## Se_S in free-standing monolayer penta-PdS2
dielectric-dependent range-separated hybrid r2SCAN results
favored charge state with the Fermi energy at the gap centre: 0.00 e
sole stable charge state: 0.00 e